| Compound | Symmetry | Functional | Result |
|---|---|---|---|
| Ag2PO4 | P-1, #2 | DFT-r2SCAN | electron effective mass in a direction tilted 16 degrees from the a axis 1.6 m_0; conduction-band effective mass at 19° to the b direction 3.4 m_0; conduction-band effective mass at 8° from the normal to the (001) plane 12 m_0 |
| NaTiF5 | C2/c, #15 | DFT-r2SCAN | electron m* (∥ c) 2.0 m_0 |
| beta-tellurium trioxide | - | DFT-r2SCAN | me* in the ab plane 0.63 m_0; electron m* (∥ c) 0.45 m_0 |
| beta-lead(II) oxide | Pbcm, #57 | r2SCAN+rVV10 | electron m* (∥ c) 0.26 m_0; me*[010] 0.40 m_0; electron m* (∥ a) 0.45 m_0 |
| Sr2V2O7 (strontium pyrovanadate) | Cmc2_1, #36 | DFT-r2SCAN | electron m* (∥ a) 1.6 m_0; electron m* (∥ c) 27 m_0 |
| Ruddlesden–Popper Nd2Ti2O5S2 | - | DFT-r2SCAN | me* in the ab plane 0.62 m_0 |
| AgH2Cl4 | P-1, #2 | r2SCAN+rVV10 | electron effective mass in a direction tilted 5 degrees from the a axis 4.3 m_0; conduction-band effective mass at 4° from [01−1] 5.4 m_0 |
| Pb3VBr8 | R-3m, #166 | r2SCAN+U+rVV10 | me* in the ab plane 0.51 m_0; electron m* (∥ c) 23 m_0 |
| BaEuZr2O6 | P4/mmm, #123 | DFT-r2SCAN | me* in the ab plane 0.48 m_0; electron m* (∥ c) 0.61 m_0 |
| MgAl2O4 (magnesium aluminate) | R3m, #160 | DFT-r2SCAN | me* in the ab plane 0.41 m_0; electron m* (∥ c) 0.38 m_0 |
| BeCdSi2P4 | I-4, #82 | DFT-r2SCAN | me* in the ab plane 0.54 m_0; electron m* (∥ c) 0.35 m_0 |
| YIn2PuSe4 | P2/m, #10 | r2SCAN+rVV10 | me*[010] 8.5 m_0; electron m* (∥ c) 40 m_0 |
| Cr2O5 (dichromium pentoxide) | Cmcm, #63 | r2SCAN+U+rVV10 | electron m* (∥ a) 4.5 m_0; electron m* (∥ c) 36 m_0 |
| SrGdAgSe2S | Cmcm, #63 | r2SCAN+rVV10 | electron m* (∥ a) 0.59 m_0; me*[010] 0.85 m_0; electron m* (∥ c) 1.3 m_0 |
| CdZnCo2F8 | Cmmm, #65 | r2SCAN+U | electron m* (∥ c) 0.48 m_0; me*[010] 0.50 m_0; electron m* (∥ a) 0.52 m_0 |
| RbTl2Rh3F12 | R-3m | DFT-r2SCAN | me* in the ab plane 2.7 m_0; electron m* (∥ c) 27 m_0 |
| RbYS4 | P4/nbm, #125 | DFT-r2SCAN | me* in the ab plane 0.44 m_0; electron m* (∥ c) 4.5 m_0 |
| TlCuPaTe3 | Cmcm, #63 | r2SCAN+rVV10 | electron m* (∥ a) 2.3 m_0; me*[010] 7.8 m_0; electron m* (∥ c) 14 m_0 |
| Gd2CrSbO7 | Imma, #74 | r2SCAN+U | me*[010] 0.58 m_0; electron m* (∥ c) 0.64 m_0; electron m* (∥ a) 0.97 m_0 |
| cuspidine (Ca4Si2O7F2) | - | DFT-r2SCAN | effective electron mass at 6° to the a* axis 0.52 m_0; electron effective mass at 6° from the c axis 0.54 m_0; me*[010] 0.57 m_0 |
| MgCd2Se3 | Imm2, #44 | r2SCAN+rVV10 | electron m* (∥ a) 0.15 m_0; me*[010] 0.16 m_0; electron m* (∥ c) 0.16 m_0 |
| LiHgUCl6 | P312, #149 | r2SCAN+rVV10 | me* in the ab plane 30 m_0 |
| Na3PuO4 | Cmmm | DFT-r2SCAN | me*[010] 7.5 m_0; electron m* (∥ a) 18 m_0 |
| Na2CO3 | C2/m | DFT-r2SCAN | conduction-band effective mass at 6° from [101] 0.59 m_0; me*[010] 0.63 m_0; conduction-band effective mass at 16° from [10−1] 0.66 m_0 |